[HSE12s] AgMnO4 [P21/c], (010) surface, 4.2 Å film: electron affinity (EA) = 5.58 eV
[r2SCAN+D3(BJ)] InGa4As5 [Cm], (010) surface, 6.1 Å film: electron affinity (EA) = 4.65 eV
[LDA] stannite Cu2CdSiTe4 (100), 9.1 Å film (remark: doubtful: the cells may differ in a second way, such as a distortion that only some of them made, so their differences needn't come from the stated change): electron affinity (EA) = 4.67 eV
[rev-vdW-DF2] Pb3Zn2S5 (010) [C2/m], 4.1 Å film: electron affinity (EA) = 3.82 eV
[PBEsol] Ba2AuP (11-20) [R-3m], 4.6 Å film: electron affinity (EA) = 2.14 eV
[r2SCAN] AgCd2GaSe4 (010) [Cm], 10.4 Å film: electron affinity (EA) = 4.31 eV
[r2SCAN] alpha-tungstic oxide (101) [P4/ncc], 6.6 Å film: electron affinity (EA) = 6.17 eV; vs experiment: WO3 (P21/c): electron affinity = 6.4 eV
[PBEsol+D3] MgCdHgS3, (010) film, about 8 Å thick ({100} on the underlying tetragonal axes), with Te for the outermost S: electron affinity (EA) = 4.01 eV